Simulation summary

revPBE0 run on potassium beryllium arsenide KBeAs in P-6m2, no. 187 finished: theoretical direct band gap = 2.636 eV
r²SCAN+D3(BJ) run on La2IBr5 in Cm, no. 8 finished: hole effective mass m_h* harmonically averaged over directions = 0.840 m_e, max. Γ phonon freq. (computed cell) = 165.4 1/cm, mixing enthalpy with respect to Cmcm LaI3 and Cmcm LaBr3 = 8.189 meV/atom